First-principles data

Calculations on hole carriers in magnesium sulfide (MgS) [#160] with HSE06 + SOC yield a Seebeck coefficient at 300 K and a carrier concentration of 1e+18 cm⁻³ of 621 μV K⁻¹, a Seebeck coefficient at 300 K and a carrier concentration of 1e+19 cm⁻³ of 424 μV K⁻¹, a Seebeck coefficient at 300 K and a carrier concentration of 1e+20 cm⁻³ of 240 μV K⁻¹ and a Seebeck coefficient at 300 K and a carrier concentration of 1e+21 cm⁻³ of 112 μV K⁻¹.
Calculations on mobile electrons in Ga2S2Se2Sr [#66] with HSE06 + SOC yield a Seebeck coefficient at 300 K and a carrier concentration of 1e+18 cm⁻³ of -387 μV K⁻¹, a Seebeck coefficient at 300 K and a carrier concentration of 1e+19 cm⁻³ of -199 μV K⁻¹, a Seebeck coefficient at 300 K and a carrier concentration of 1e+20 cm⁻³ of -83 μV K⁻¹ and a Seebeck coefficient at 300 K and a carrier concentration of 1e+21 cm⁻³ of -34 μV K⁻¹.